Simulation summary

We ran PBE0@PBE on B1 SrO and found that its calculated band gap is 5.76 eV. When it is measured, the band gap is 5.8 eV.
We ran mBJ on KNaSbNbO6 [No. 216] (+3% biaxial strain parallel to (110)) (remark: doubtful) and found that its hole mass (harmonic mean over directions) is 1.892 m_e.
We ran SevenNet-l3i5 (machine-learned potential) on Ta2NbPO2 [Pm] (remark: doubtful: it relaxed to a cell whose proportions differ from the given one's by over 8%) and found that its energy of formation is -1.31 eV/atom.
When wurtzite InN [No. 186] (uniaxial [1-100] strain of +1.5%, laterally clamped) is calculated with HSE, the calculated band gap is 0.43 eV. Experiment gives unstrained InN (P63mc) a band gap of 0.7 eV (300 K, direct).
When cesium bismuth tantalum fluoride (Cs4BiTaF12) [No. 164] (ε_[1-100] = -2%, uniaxial) is calculated with GGA-PBE, the mean transverse strain is 0.675 %.
When Zn3SiO5 [P4/nmm] is calculated with GGA-PBE, the lattice constant a is 6.466 Å, the lattice constant c is 4.737 Å, the density is 5.102 g/cm³, the mean distance to the nearest neighbour is 1.812 Å, the shortest distance from Zn to its first shell of neighbours is 1.913 Å and the longest distance from Zn to its first shell of neighbours is 2.386 Å.
We ran MS2 on the Ag-Cu-In compound AgCu2In [No. 216] (P = 6 GPa) and found that its volume is 14.5 Å³/atom.
When L12 Pd3Fe (+2.4% (001) biaxial strain, out-of-plane dimension fixed) is calculated with MEAM (force field), the energy relative to the unstrained cell is 17.63 meV/atom and the mean in-plane stress, positive in tension is 7.743 GPa.
We ran GGA-PBEsol on a sheet of In3Al2GaSe4Te2 (uniaxial Δa/a0 = +3% at fixed transverse dimensions, with a the shortest lattice vector) and found that its energy relative to the unstrained cell is 5.151 meV/atom and its uniaxial stress, positive in tension is 1.609 N/m.
When the Ga-Zr compound GaZr [No. 187] is calculated with r²SCAN (remark: without LO-TO splitting), the top optical phonon is 242 cm-1.
We ran GGA-PBEsol on tungsten molybdenum nitride (WMoN2) [No. 25] (+2% biaxial strain parallel to (001)) and found that its volume is 10.3 Å³/atom.
We ran GGA-PBEsol on tin zinc hydride (Sn2ZnH6) [No. 139] and found that its volume is 10.6 Å³/atom.